Computed values

Calculations on the dissociation of Rh(cyclo[CCHCHCHCH])(COD)* into Rh(COD)* and cyclo[CCHCHCHCH]* on the Rh(211) surface (cod: 1,5-cyclooctadiene) with harmonic transition-state theory on RPBE//rev-vdW-DF2 (remark: no saddle, and the path may rise further) yield a log10(k1/s⁻¹), forward step, T = 200 °C of 7.8, a log10(k1/s⁻¹), forward step, T = 300 °C of 8.7, a log10(k1/s⁻¹), forward step, T = 400 °C of 9.4 and a base-10 logarithm of the per-site reverse rate constant in s⁻¹ at 300 °C and unit coverages of 4.7.
Calculations on CH2C(C)CH2* dissociation to CH2CC* + CH2* on β-Mo2N(001) (Mo/N termination) with harmonic transition-state theory on rev-vdW-DF2 (remark: this method missed its lab check on barriers; the program warned about an electronic state) yield a log10(k1/s⁻¹), forward step, T = 200 °C of -2.7, a log10(k1/s⁻¹), forward step, T = 300 °C of 0.2, a log10(k1/s⁻¹), forward step, T = 400 °C of 2.2 and a base-10 logarithm of the per-site reverse rate constant in s⁻¹ at 300 °C and unit coverages of 1.2.
With harmonic transition-state theory on rev-vdW-DF2, we obtain for H* + TaF5* → HF* + TaF4* on Si-terminated TaSi2(10-12) (remark: this method missed its lab check on barriers; the barrier may be too low, as DFT didn't follow the whole path) a common logarithm of the rate constant of the forward reaction in s⁻¹ per site, at 200 °C and unit coverages of -4.9, a common logarithm of the rate constant of the forward reaction in s⁻¹ per site, at 300 °C and unit coverages of -1.8, a common logarithm of the rate constant of the forward reaction in s⁻¹ per site, at 400 °C and unit coverages of 0.4 and a base-10 logarithm of the per-site reverse rate constant in s⁻¹ at 300 °C and unit coverages of 5.9.
With harmonic transition-state theory on optB88-vdW//rev-vdW-DF2, we obtain for the reaction CuI* + Zn* → ZnI* + Cu* on Cu(111) (remark: the same calculation in rev-vdW-DF2 missed its lab check on barriers; no saddle, and the path may rise further) a common logarithm of the rate constant of the forward reaction in s⁻¹ per site, at 200 °C and unit coverages of 11.0, a common logarithm of the rate constant of the forward reaction in s⁻¹ per site, at 300 °C and unit coverages of 11.3, a common logarithm of the rate constant of the forward reaction in s⁻¹ per site, at 400 °C and unit coverages of 11.5 and a base-10 logarithm of the per-site reverse rate constant in s⁻¹ at 300 °C and unit coverages of 13.0.
Calculations on Al(N(CH3)2)2Cl(ad) → Al(N(CH3)2)Cl(ad) + N(CH3)2(ad) on IrAl(110) (Al/Ir-terminated) with harmonic transition-state theory on RPBE//rev-vdW-DF2 yield a log10(k1/s⁻¹), forward step, T = 200 °C of 5.5, a log10(k1/s⁻¹), forward step, T = 300 °C of 6.9, a log10(k1/s⁻¹), forward step, T = 400 °C of 7.9, a base-10 logarithm of the per-site reverse rate constant in s⁻¹ at 300 °C and unit coverages of 6.8 and a log10 of the reaction probability per gas-surface collision at 300 °C of -2.1.
With harmonic transition-state theory on RPBE//rev-vdW-DF2, we obtain for loss of one I atom from adsorbed SiCl3I to the surface, forming SiCl3* and I*, on Si-terminated Mo3Si(110) (remark: an adsorbed state has a lower form, perhaps behind a barrier; DFT didn't follow the whole path; the reactant is unbound in this method, so this means little) a log10(k1/s⁻¹), forward step, T = 200 °C of 9.3, a log10(k1/s⁻¹), forward step, T = 300 °C of 9.8 and a log10(k1/s⁻¹), forward step, T = 400 °C of 10.2.
Calculations on loss of one H atom from adsorbed Ni(CH2CHCH2) to the surface, forming Ni(CH2CHCH)* and H*, on Si-terminated NiSi2(111) with harmonic transition-state theory on r²SCAN+rVV10//rev-vdW-DF2 (remark: the same calculation in rev-vdW-DF2 missed its lab check on barriers; the barrier may be too low, as DFT didn't follow the whole path) yield a log10(k1/s⁻¹), forward step, T = 200 °C of -7.0, a log10(k1/s⁻¹), forward step, T = 300 °C of -3.5, a log10(k1/s⁻¹), forward step, T = 400 °C of -1.0 and a base-10 logarithm of the per-site reverse rate constant in s⁻¹ at 300 °C and unit coverages of 3.5.
With harmonic transition-state theory on r²SCAN+rVV10//rev-vdW-DF2, we obtain for the elementary step Al(C2H5)F* → Al(C2H5)* + F* at the Al/Co-terminated (110) surface of CoAl (remark: the same calculation in rev-vdW-DF2 missed its lab check on barriers; the slab's lower magnetic state isn't used) a log10(k1/s⁻¹), forward step, T = 200 °C of 7.2, a log10(k1/s⁻¹), forward step, T = 300 °C of 8.2, a log10(k1/s⁻¹), forward step, T = 400 °C of 8.9 and a base-10 logarithm of the per-site reverse rate constant in s⁻¹ at 300 °C and unit coverages of 11.6.
With harmonic transition-state theory on optB88-vdW//rev-vdW-DF2, we obtain for the H-transfer step from adsorbed COH to the Co(0001) surface, COH* → CO* + H* (remark: the same calculation in rev-vdW-DF2 missed its lab check on barriers) a log10(k1/s⁻¹), forward step, T = 200 °C of 3.4, a log10(k1/s⁻¹), forward step, T = 300 °C of 5.1, a log10(k1/s⁻¹), forward step, T = 400 °C of 6.2 and a base-10 logarithm of the per-site reverse rate constant in s⁻¹ at 300 °C and unit coverages of -3.7.
With harmonic transition-state theory on r²SCAN+rVV10//rev-vdW-DF2, we obtain for the reaction SiH3Cl* → SiH2Cl* + H* on Si/Ti-terminated C54-TiSi2(131) (axes a < b < c) (remark: the same calculation in rev-vdW-DF2 missed its lab check on barriers; it probably has a faster way to split) a log10(k1/s⁻¹), forward step, T = 200 °C of 13.0, a log10(k1/s⁻¹), forward step, T = 300 °C of 13.1, a log10(k1/s⁻¹), forward step, T = 400 °C of 13.1, a base-10 logarithm of the per-site reverse rate constant in s⁻¹ at 300 °C and unit coverages of 9.8 and a log10 of the reaction probability per gas-surface collision at 300 °C of 0.0.
With harmonic transition-state theory on RPBE//rev-vdW-DF2, we obtain for CHC* + O* → C2* + OH* on Mo(110) a common logarithm of the rate constant of the forward reaction in s⁻¹ per site, at 200 °C and unit coverages of -4.5, a common logarithm of the rate constant of the forward reaction in s⁻¹ per site, at 300 °C and unit coverages of -1.4, a common logarithm of the rate constant of the forward reaction in s⁻¹ per site, at 400 °C and unit coverages of 0.8 and a base-10 logarithm of the per-site reverse rate constant in s⁻¹ at 300 °C and unit coverages of 7.4.
With harmonic transition-state theory on optB88-vdW//rev-vdW-DF2, we obtain for the reaction Ir(chd)* + O* → Ir(cyclo[CH2CHCHCHCHCH])* + OH* on Ir(211) (chd: 1,3-cyclohexadiene) (remark: the same calculation in rev-vdW-DF2 missed its lab check on barriers) a common logarithm of the rate constant of the forward reaction in s⁻¹ per site, at 200 °C and unit coverages of -0.5, a common logarithm of the rate constant of the forward reaction in s⁻¹ per site, at 300 °C and unit coverages of 2.0, a common logarithm of the rate constant of the forward reaction in s⁻¹ per site, at 400 °C and unit coverages of 3.7 and a base-10 logarithm of the per-site reverse rate constant in s⁻¹ at 300 °C and unit coverages of -0.2.
With harmonic transition-state theory on RPBE//rev-vdW-DF2, we obtain for the reaction Al(CH3)* → Al* + CH3* on Al-terminated Al3Ta(110) a log10(k1/s⁻¹), forward step, T = 200 °C of 5.3, a log10(k1/s⁻¹), forward step, T = 300 °C of 6.4, a log10(k1/s⁻¹), forward step, T = 400 °C of 7.2 and a base-10 logarithm of the per-site reverse rate constant in s⁻¹ at 300 °C and unit coverages of 6.1.
Calculations on the surface step AlH(acac)* → AlH* + acac* on the Ru(0001) surface (acac: acetylacetonate) with harmonic transition-state theory on optB88-vdW//rev-vdW-DF2 (remark: the same calculation in rev-vdW-DF2 missed its lab check on barriers) yield a log10(k1/s⁻¹), forward step, T = 200 °C of -2.5, a log10(k1/s⁻¹), forward step, T = 300 °C of 0.0, a log10(k1/s⁻¹), forward step, T = 400 °C of 1.7 and a base-10 logarithm of the per-site reverse rate constant in s⁻¹ at 300 °C and unit coverages of 10.7.
Calculations on loss of one H atom from adsorbed CH3CCH to the surface, forming CH3CC* and H*, on Al-terminated Al3Ti(110) with harmonic transition-state theory on r²SCAN+rVV10//rev-vdW-DF2 (remark: the same calculation in rev-vdW-DF2 missed its lab check on barriers) yield a log10(k1/s⁻¹), forward step, T = 200 °C of 5.2, a log10(k1/s⁻¹), forward step, T = 300 °C of 6.7, a log10(k1/s⁻¹), forward step, T = 400 °C of 7.9, a base-10 logarithm of the per-site reverse rate constant in s⁻¹ at 300 °C and unit coverages of 10.8 and a log10 of the reaction probability per gas-surface collision at 300 °C of 0.0.
Calculations on the elementary step CHNH2* → CHNH* + H* at the N/Ti-terminated (100) surface of TiN with harmonic transition-state theory on optB88-vdW//rev-vdW-DF2 (remark: the same calculation in rev-vdW-DF2 missed its lab check on barriers; the barrier may be too low, as DFT didn't follow the whole path) yield a log10(k1/s⁻¹), forward step, T = 200 °C of 5.4, a log10(k1/s⁻¹), forward step, T = 300 °C of 7.0, a log10(k1/s⁻¹), forward step, T = 400 °C of 8.1 and a base-10 logarithm of the per-site reverse rate constant in s⁻¹ at 300 °C and unit coverages of 5.2.
Calculations on the transformation of surface-bound Ta(NH2)Br3 into surface-bound Ta(HBr)(NH)Br2 on the nitrogen-terminated (10-11) face of epsilon-TaN with harmonic transition-state theory on rev-vdW-DF2 (remark: this method missed its lab check on barriers; only an estimate, as no saddle converged) yield a log10(k1/s⁻¹), forward step, T = 200 °C of -4.0, a log10(k1/s⁻¹), forward step, T = 300 °C of -0.9, a log10(k1/s⁻¹), forward step, T = 400 °C of 1.3 and a log10 of the reverse rate constant in s⁻¹ at 300 °C of 8.1.
With harmonic transition-state theory on r²SCAN+rVV10//rev-vdW-DF2, we obtain for loss of one H atom from adsorbed CH3CH(CH2)CH3 to the surface, forming CH3C(CH2)CH3* and H*, on Al-terminated RuAl(100) (remark: the same calculation in rev-vdW-DF2 missed its lab check on barriers) a log10(k1/s⁻¹), forward step, T = 200 °C of 3.4, a log10(k1/s⁻¹), forward step, T = 300 °C of 5.1, a log10(k1/s⁻¹), forward step, T = 400 °C of 6.3 and a base-10 logarithm of the per-site reverse rate constant in s⁻¹ at 300 °C and unit coverages of 10.8.
Calculations on the surface reaction ZnF(ads) → Zn(ads) + F(ads) on W(110) with harmonic transition-state theory on optB88-vdW//rev-vdW-DF2 (remark: the same calculation in rev-vdW-DF2 missed its lab check on barriers) yield a log10(k1/s⁻¹), forward step, T = 200 °C of 12.3, a log10(k1/s⁻¹), forward step, T = 300 °C of 12.3, a log10(k1/s⁻¹), forward step, T = 400 °C of 12.4 and a base-10 logarithm of the per-site reverse rate constant in s⁻¹ at 300 °C and unit coverages of 10.2.
Calculations on the decomposition CH2CHC* → CHCHC* + H* over Si-terminated IrSi(011), indexed with b < a < c with harmonic transition-state theory on r²SCAN+rVV10//rev-vdW-DF2 (remark: the same calculation in rev-vdW-DF2 missed its lab check on barriers) yield a log10(k1/s⁻¹), forward step, T = 200 °C of 6.0, a log10(k1/s⁻¹), forward step, T = 300 °C of 7.2, a log10(k1/s⁻¹), forward step, T = 400 °C of 8.1 and a base-10 logarithm of the per-site reverse rate constant in s⁻¹ at 300 °C and unit coverages of 7.0.
With harmonic transition-state theory on RPBE//rev-vdW-DF2, we obtain for the elementary step CF2C(O)CC(CF3)O* + * → CF3C(O)CC(CF)O* + F* on θ-CuAl2(001) with Al termination (remark: the surface itself rearranges) a log10(k1/s⁻¹), forward step, T = 200 °C of 9.0, a log10(k1/s⁻¹), forward step, T = 300 °C of 9.7, a log10(k1/s⁻¹), forward step, T = 400 °C of 10.2 and a base-10 logarithm of the per-site reverse rate constant in s⁻¹ at 300 °C and unit coverages of -8.4.
Calculations on SiBrI2* → SiI2* + Br* on the Si-terminated tetragonal MoSi2(112) surface with harmonic transition-state theory on optB88-vdW//rev-vdW-DF2 (remark: the same calculation in rev-vdW-DF2 missed its lab check on barriers; the surface itself rearranges) yield a log10(k1/s⁻¹), forward step, T = 200 °C of 7.4, a log10(k1/s⁻¹), forward step, T = 300 °C of 8.3 and a log10(k1/s⁻¹), forward step, T = 400 °C of 8.9.
With harmonic transition-state theory on RPBE//rev-vdW-DF2, we obtain for the HCl* + O* → OH* + Cl* step on the Si-terminated (111) facet of CoSi2 a common logarithm of the rate constant of the forward reaction in s⁻¹ per site, at 200 °C and unit coverages of 12.7, a common logarithm of the rate constant of the forward reaction in s⁻¹ per site, at 300 °C and unit coverages of 12.8, a common logarithm of the rate constant of the forward reaction in s⁻¹ per site, at 400 °C and unit coverages of 12.8 and a base-10 logarithm of the per-site reverse rate constant in s⁻¹ at 300 °C and unit coverages of 4.3.
With harmonic transition-state theory on optB88-vdW//rev-vdW-DF2, we obtain for the SiH2CH3* → CH3* + SiH2* step on ruthenium/silicon-terminated CsCl-type RuSi(110) (remark: the same calculation in rev-vdW-DF2 missed its lab check on barriers) a log10(k1/s⁻¹), forward step, T = 200 °C of -0.5, a log10(k1/s⁻¹), forward step, T = 300 °C of 1.8, a log10(k1/s⁻¹), forward step, T = 400 °C of 3.4 and a base-10 logarithm of the per-site reverse rate constant in s⁻¹ at 300 °C and unit coverages of 9.2.